First-principles data

- hexagonal AlInMo4C2 (space group P-6m2): r²SCAN compression modulus 194 GPa